Simulation summary

Formula	Symmetry	Case	Theory	Remark	Result
(110)-oriented Au$_{2}$BaSi surface	I4$_{1}$/amd, tetragonal	thickness t = 5.6 Å	LAK	-	work function φ 3.74 eV
Pd$_{2}$FeO$_{6}$	P$\bar{3}$1m, trigonal	-	rVV10	doubtful	lowest q = 0 optical phonon frequency ν$_{opt}$ (minus sign if imaginary) -448.6 cm^-1
ordered Cd$_{0.25}$Hg$_{0.75}$S$_{0.75}$Se$_{0.25}$	Amm2, orthorhombic	-	PBEsol	-	volume 26.2 Å^3/atom
CaSnSeO6	P312	-	evGW0@r2SCAN	-	theoretical band-gap energy 5.05 eV